compound, symmetry, functional, electron band mass [m₀]
ScGaO₃, C2/m, DFT (PBEsol), 0.43
TaLaO₄, P4̄m2, DFT (PBEsol), 0.81